[r2SCAN, against HSE06's band edges] LiS3SrY in Pnma, #62, hydrogen interstitial defect: defect donor level below the conduction band edge = 0.53 eV, acceptor ionization energy = 2.38 eV, trap depth of the deepest defect level, relative to the nearest band edge = 0.53 eV, E_f(H_i⁺, EF = E_VBM) = -0.41 eV
[r2SCAN+rVV10] AsBe2P3Sn2 in C2, #5, (210) surface plane: surface energy per unit area = 1.13 J/m2
[HISS] stannite Cu2GeS4Zn: band gap calculated with HISS = 2.19 eV, calculated difference between the lowest direct and fundamental band gaps (E_dir − Eg) in HISS = 0.00 eV; vs observed: band gap 2.25 eV (stannite, 300 K, direct)
[evGW0 from r2SCAN] F4MgSn in C2, #5: minimum direct band gap (evGW0) = 6.45 eV